Calculated properties

According to PBEsol, Re3Si in Fm-3m, cubic has a lowest Γ-point phonon frequency excluding acoustic modes (imaginary reported as negative) of 137.1 1/cm.